| Compound | Space group | System | expt. | Functional | Remark | Result |
|---|---|---|---|---|---|---|
| chalcopyrite MgSiAs2 | I-42d | (110) face | - | r²SCAN+rVV10 | - | E_vac − E_CBM (semilocal DFT) 3.89 eV; semilocal ionization energy 5.32 eV |
| AgMg2InTe4 | I-42m | - | - | r²SCANh | - | calculated band gap 2.18 eV |
| BaSr2O3 | P-3m1 | - | - | HSE06 with spin-orbit coupling | - | energy gap Eg from the HSE06 hybrid functional with spin–orbit interaction 4.08 eV; spin-orbit split-off energy ΔSO (HSE06) 0.182 eV; HSE06 spin-splitting energy ΔE at the VBM 0.000 meV; coefficient of the k-linear term in the valence-band-edge spin splitting calculated with HSE06 0.00 eV Å; relative weight of the Rashba component in the HSE06 valence-band-edge spin texture 0.00 %; spin splitting at the bottom of the conduction band with the HSE06 hybrid functional 0.000 meV |
| Mg2Cd3Se5 | Cmc21 | - | - | DD-r²SCANH with spin-orbit coupling | - | calculated band gap 2.81 eV |
| MgTaRu2 | Fm-3m | compare: structure | - | RPBE | - | volume calculated with the RPBE functional 15.63 Å³/atom; energy of formation E_f at the RPBE level -0.325 eV/atom |
| Cs16SrHg7I8Br24 | Cm | (100) face | - | DFT-r2SCAN | - | surface energy σ 0.10 J/m2 |
| Rb2Al2Sb2O7 | P-3m1 | - | - | DFT-HSE06 | - | calculated Eg^dir 4.79 eV |
| Hf6GaSb2 | P-62m | - | - | DFT-r2SCAN | - | ρ 12.15 g/cm^3; decomposition energy (negative if stable) -29 meV per atom; cohesive energy 5.74 eV/atom; electronic density of states at the Fermi level N(EF) 0.28 per eV per atom |
| Pt2Cu13 | P-1 | (-211) surface | - | DFT-r2SCAN | - | surface energy σ 1.56 J/m2 |
| Y27SnN26 | Fm-3m | - | - | r²SCANh | - | volume per atom 15.1 Å³/atom |
| Mn5Si2 | P41212 | - | density = 6.353 g/cm³ (low-temperature, Mn5Si2 type) | DFT-r2SCAN | - | ρ 6.14 g/cm^3; decomposition energy (negative if stable) 74 meV per atom; cohesive energy 3.88 eV/atom; electronic density of states at the Fermi level N(EF) 0.62 per eV per atom |
| stannite Ag2CdGeSe4 | - | (105) face | - | r²SCAN+rVV10 | perhaps lowered by a distortion | surface energy σ 0.46 J/m2 |